r2SCAN+rVV10 gives monoclinic HfO<sub>2</sub> (P21/c) with compensating vacancies on 3.12% of the O sites and 6.25 cat.% Sr successively filling adjacent cation planes perpendicular to the b axis of the polar phase (fully relaxed Hf<sub>30</sub>Sr<sub>2</sub>O<sub>62</sub> supercell) (remark: not checked against measurements) an arithmetic mean of the Voigt and Reuss bulk moduli of 167 GPa and a VRH shear modulus of 88 GPa.
HSE06 hybrid DFT gives polar orthorhombic (Pca21) ZrO2 with Ge on 12.5% of the cation sites, with the dopants filling adjacent cation planes in turn, normal to the polar phase's a axis (stress-free, Zr28Ge4O64 cell) (remark: not checked against measurements) an arithmetic mean of the Voigt and Reuss bulk moduli of 197 GPa and a VRH shear modulus of 96 GPa.
r2SCAN+rVV10 gives polar orthorhombic (Pca21) ZrO2 with Al on 18.8% of the cation sites and compensating vacancies on 4.69% of the O sites (stress-free, one quasi-random Zr26Al6O61 cell) (remark: not checked against measurements; the polar phase is strongly distorted) an arithmetic mean of the Voigt and Reuss bulk moduli of 186 GPa and a VRH shear modulus of 75 GPa.
r2SCAN+rVV10 predicts that the polar Pca2₁ phase of ZrO<sub>2</sub> with 6.25 cat.% Y and 6.25 cat.% Nb (σ = 0, single SQS configuration, Zr<sub>28</sub>Y<sub>2</sub>Nb<sub>2</sub>O<sub>64</sub>) (remark: not checked against measurements) has an arithmetic mean of the Voigt and Reuss bulk moduli of 203 GPa and a VRH shear modulus of 105 GPa.
r2SCAN+rVV10 gives polar orthorhombic (Pca21) ZrO2 with Ge on 6.25% of the cation sites and uncompensated vacancies on 1.56% of the O sites (stress-free, one quasi-random Zr30Ge2O63 cell) (remark: not checked against measurements) an arithmetic mean of the Voigt and Reuss bulk moduli of 190 GPa and a VRH shear modulus of 95 GPa.
r2SCAN meta-GGA gives polar orthorhombic (Pca21) HfO<sub>2</sub> with Eu on 6.25% of the cation sites and compensating vacancies on 1.56% of the O sites (σ = 0, single SQS configuration, Hf<sub>30</sub>Eu<sub>2</sub>O<sub>63</sub>) (remark: not checked against measurements) an arithmetic mean of the Voigt and Reuss bulk moduli of 209 GPa and a VRH shear modulus of 106 GPa.
r2SCAN+rVV10 predicts that orthorhombic ZrO<sub>2</sub> (Pca21, No. 29) with 6.25% of its cations replaced by Y, one (001) cation plane being filled before the adjacent one is started, and 1.56% of its O sites left vacant to balance the charge (fully relaxed Zr<sub>30</sub>Y<sub>2</sub>O<sub>63</sub> supercell) (remark: not checked against measurements) has an arithmetic mean of the Voigt and Reuss bulk moduli of 213 GPa and a VRH shear modulus of 97 GPa.
r2SCAN+rVV10 predicts that P42/nmc ZrO<sub>2</sub> containing 6.25 cation% Sc, compensating O vacancies on 1.56% and further uncompensated O vacancies on 1.56% of the O sites (σ = 0, single SQS configuration, Zr<sub>30</sub>Sc<sub>2</sub>O<sub>62</sub>) (remark: not checked against measurements) has an arithmetic mean of the Voigt and Reuss bulk moduli of 190 GPa and a VRH shear modulus of 72 GPa.
DFT-LDA predicts that the polar Pca2₁ phase of ZrO<sub>2</sub> with 3.12 cat.% Sc and 3.12 cat.% Ta (σ = 0, single SQS configuration, Zr<sub>30</sub>ScTaO<sub>64</sub>) (remark: not checked against measurements) has an arithmetic mean of the Voigt and Reuss bulk moduli of 224 GPa and a VRH shear modulus of 110 GPa.
HSE06 hybrid DFT gives polar orthorhombic (Pca21) HfO2 with Ti on 6.25% of the cation sites (stress-free, one quasi-random Hf30Ti2O64 cell) (remark: not checked against measurements) an arithmetic mean of the Voigt and Reuss bulk moduli of 183 GPa and a VRH shear modulus of 110 GPa.
r2SCAN+rVV10 predicts that tetragonal (P42/nmc) ZrO<sub>2</sub> co-doped with La on 6.25% and Al on 6.25% of the cation sites, with compensating vacancies on 3.12% of the O sites (σ = 0, single SQS configuration, Zr<sub>28</sub>La<sub>2</sub>Al<sub>2</sub>O<sub>62</sub>) (remark: not checked against measurements; the tetragonal cell is distorted, and is tetragonal only on average) has an arithmetic mean of the Voigt and Reuss bulk moduli of 201 GPa and a VRH shear modulus of 76 GPa.
r2SCAN+rVV10 gives Hf<sub>0.5</sub>Zr<sub>0.5</sub>O<sub>2</sub>:Y,H (P21/c monoclinic) with 3.12% cation-site Y and 1.56% anion-site H (σ = 0, single SQS configuration, Zr<sub>16</sub>Hf<sub>15</sub>YO<sub>63</sub>H) (remark: not checked against measurements) an arithmetic mean of the Voigt and Reuss bulk moduli of 183 GPa and a VRH shear modulus of 96 GPa.
r2SCAN+rVV10 gives tetragonal (P42/nmc) ZrO2 with uncompensated vacancies on 4.69% of the O sites (stress-free, Zr32O61 cell) (remark: not checked against measurements) an arithmetic mean of the Voigt and Reuss bulk moduli of 194 GPa and a VRH shear modulus of 76 GPa.
r2SCAN+rVV10 gives Gd,Ti-codoped polar orthorhombic (Pca2_1) ZrO<sub>2</sub> with Gd on 6.25% and Ti on 3.12% of the cation sites and compensating vacancies on 1.56% of the O sites (σ = 0, single SQS configuration, Zr<sub>29</sub>Gd<sub>2</sub>TiO<sub>63</sub>) (remark: not checked against measurements; uncertain, as one strain is very soft) an arithmetic mean of the Voigt and Reuss bulk moduli of 204 GPa and a VRH shear modulus of 97 GPa.
r2SCAN+rVV10 predicts that m-phase HfO<sub>2</sub> (P21/c) containing lutetium at 12.5% and tantalum at 12.5% of all cations (σ = 0, single SQS configuration, Hf<sub>24</sub>Lu<sub>4</sub>Ta<sub>4</sub>O<sub>64</sub>) (remark: not checked against measurements) has an arithmetic mean of the Voigt and Reuss bulk moduli of 177 GPa and a VRH shear modulus of 100 GPa.
DFT-LDA predicts that polar o-Hf<sub>0.25</sub>Zr<sub>0.75</sub>O<sub>2</sub> with 6.25% of the cations replaced by Ge (σ = 0, single SQS configuration, Zr<sub>23</sub>Hf<sub>7</sub>Ge<sub>2</sub>O<sub>64</sub>) (remark: not checked against measurements) has an arithmetic mean of the Voigt and Reuss bulk moduli of 213 GPa and a VRH shear modulus of 101 GPa.
r2SCAN meta-GGA predicts that Ce-doped o-HfO<sub>2</sub> (Pca2₁) at 12.5% of the cation sites, with the dopants layered in successive adjacent cation planes perpendicular to a (fully relaxed Hf<sub>28</sub>Ce<sub>4</sub>O<sub>64</sub> supercell) (remark: not checked against measurements) has an arithmetic mean of the Voigt and Reuss bulk moduli of 209 GPa and a VRH shear modulus of 107 GPa.
DFT (PBEsol) gives polar orthorhombic (Pca21) ZrO2 with Al on 12.5% of the cation sites, Si on 6.25% of the cation sites and compensating vacancies on 3.12% of the O sites (stress-free, one quasi-random Zr26Al4Si2O62 cell) (remark: not checked against measurements; the polar phase is strongly distorted; uncertain, as one strain is very soft) an arithmetic mean of the Voigt and Reuss bulk moduli of 159 GPa and a VRH shear modulus of 57 GPa.
DFT (PBEsol) gives polar o-ZrO<sub>2</sub> with 18.8% of the cations replaced by Ti (σ = 0, single SQS configuration, Zr<sub>26</sub>Ti<sub>6</sub>O<sub>64</sub>) (remark: not checked against measurements; uncertain, as one strain is very soft) an arithmetic mean of the Voigt and Reuss bulk moduli of 129 GPa and a VRH shear modulus of 86 GPa.
r2SCAN+rVV10 predicts that polar orthorhombic (Pca21) ZrO2 with Gd on 12.5% of the cation sites and Nb on 12.5% of the cation sites (stress-free, one quasi-random Zr24Gd4Nb4O64 cell) (remark: not checked against measurements; uncertain, as one strain is very soft) has an arithmetic mean of the Voigt and Reuss bulk moduli of 178 GPa and a VRH shear modulus of 96 GPa.
DFT (PBEsol) predicts that polar orthorhombic (Pca21) HfO2 with Y on 12.5% of the cation sites and Ta on 12.5% of the cation sites (stress-free, one quasi-random Hf24Y4Ta4O64 cell) (remark: not checked against measurements) has an arithmetic mean of the Voigt and Reuss bulk moduli of 207 GPa and a VRH shear modulus of 105 GPa.
DFT (PBEsol) gives the polar Pca2₁ phase of HfO<sub>2</sub> with 3.12 cat.% Ba and 6.25 cat.% Nb (σ = 0, single SQS configuration, Hf<sub>29</sub>Nb<sub>2</sub>BaO<sub>64</sub>) (remark: not checked against measurements) an arithmetic mean of the Voigt and Reuss bulk moduli of 204 GPa and a VRH shear modulus of 104 GPa.
DFT (PBEsol) gives Al,Sc-codoped polar orthorhombic (Pca2_1) Hf<sub>0.5</sub>Zr<sub>0.5</sub>O<sub>2</sub> with Al on 6.25% and Sc on 6.25% of the cation sites and compensating vacancies on 3.12% of the O sites (σ = 0, single SQS configuration, Hf<sub>14</sub>Zr<sub>14</sub>Al<sub>2</sub>Sc<sub>2</sub>O<sub>62</sub>) (remark: not checked against measurements; a more distorted form of the stress-free polar phase is lower; uncertain, as one strain is very soft) an arithmetic mean of the Voigt and Reuss bulk moduli of 188 GPa and a VRH shear modulus of 80 GPa.
DFT-LDA gives polar orthorhombic (Pca21) Hf0.5Zr0.5O2 with Ni on 6.25% of the cation sites and compensating vacancies on 3.12% of the O sites (stress-free, one quasi-random Hf15Zr15Ni2O62 cell) (remark: not checked against measurements; the gap is narrow, which makes responses unsure) an arithmetic mean of the Voigt and Reuss bulk moduli of 220 GPa and a VRH shear modulus of 97 GPa.
r2SCAN+rVV10 gives vacancy-compensated ZrO<sub>2</sub>:La (space group P42/nmc, 12.5 at.% La on a cation basis, 3.12% of O sites empty, dopants successively filling neighboring cation planes ⊥ b of the polar phase) (fully relaxed Zr<sub>28</sub>La<sub>4</sub>O<sub>62</sub> supercell) (remark: not checked against measurements; the tetragonal cell is distorted, and is tetragonal only on average) an arithmetic mean of the Voigt and Reuss bulk moduli of 200 GPa and a VRH shear modulus of 77 GPa.
r2SCAN meta-GGA gives the polar Pca2₁ phase of HfO<sub>2</sub> with 12.5 cat.% Ga and 12.5 cat.% Nb (σ = 0, single SQS configuration, Hf<sub>24</sub>Ga<sub>4</sub>Nb<sub>4</sub>O<sub>64</sub>) (remark: not checked against measurements; uncertain, as one strain is very soft) an arithmetic mean of the Voigt and Reuss bulk moduli of 102 GPa and a VRH shear modulus of 77 GPa.
DFT-LDA gives the polar Pca2₁ phase of Hf<sub>0.5</sub>Zr<sub>0.5</sub>O<sub>2</sub> with 6.25 cat.% Sc and 6.25 cat.% Ta (σ = 0, single SQS configuration, Hf<sub>14</sub>Zr<sub>14</sub>Sc<sub>2</sub>Ta<sub>2</sub>O<sub>64</sub>) (remark: not checked against measurements) an arithmetic mean of the Voigt and Reuss bulk moduli of 229 GPa and a VRH shear modulus of 114 GPa.
HSE06 hybrid DFT predicts that polar orthorhombic (Pca21) Hf<sub>0.5</sub>Zr<sub>0.5</sub>O<sub>2</sub> with Bi on 18.8% of the cation sites and compensating vacancies on 4.69% of the O sites (σ = 0, single SQS configuration, Hf<sub>13</sub>Zr<sub>13</sub>Bi<sub>6</sub>O<sub>61</sub>) (remark: not checked against measurements; uncertain, as one strain is very soft) has an arithmetic mean of the Voigt and Reuss bulk moduli of 176 GPa and a VRH shear modulus of 74 GPa.
DFT-LDA predicts that HfO<sub>2</sub> (polar orthorhombic, No. 29) doped with La on 6.25% of cation sites and F on 3.12% of anion sites (σ = 0, single SQS configuration, Hf<sub>30</sub>La<sub>2</sub>O<sub>62</sub>F<sub>2</sub>) (remark: not checked against measurements) has an arithmetic mean of the Voigt and Reuss bulk moduli of 227 GPa and a VRH shear modulus of 108 GPa.
r2SCAN+rVV10 predicts that HfO<sub>2</sub> in the monoclinic P21/c phase with Zr on 75% of cation sites, the dopants occupying adjacent cation planes in turn, planes perpendicular to the polar-phase b axis (fully relaxed Zr<sub>24</sub>Hf<sub>8</sub>O<sub>64</sub> supercell) (remark: not checked against measurements) has an arithmetic mean of the Voigt and Reuss bulk moduli of 174 GPa and a VRH shear modulus of 96 GPa.
DFT-LDA gives polar orthorhombic (Pca21) HfO<sub>2</sub> with Lu on 6.25% of the cation sites and compensating vacancies on 1.56% of the O sites (σ = 0, single SQS configuration, Hf<sub>30</sub>Lu<sub>2</sub>O<sub>63</sub>) (remark: not checked against measurements) an arithmetic mean of the Voigt and Reuss bulk moduli of 233 GPa and a VRH shear modulus of 111 GPa.
r2SCAN meta-GGA gives polar orthorhombic (Pca21) Hf<sub>0.5</sub>Zr<sub>0.5</sub>O<sub>2</sub> with Ni on 9.38% of the cation sites and compensating vacancies on 4.69% of the O sites (σ = 0, single SQS configuration, Zr<sub>15</sub>Hf<sub>14</sub>Ni<sub>3</sub>O<sub>61</sub>) (remark: not checked against measurements) an arithmetic mean of the Voigt and Reuss bulk moduli of 192 GPa and a VRH shear modulus of 84 GPa.